DFT results

r2SCAN+rVV10 with HSE06 band edges predicts that rhombohedral perovskite-type LaAlO₃(112̄0) covered by Au(001) has a φBn of 1.91 eV.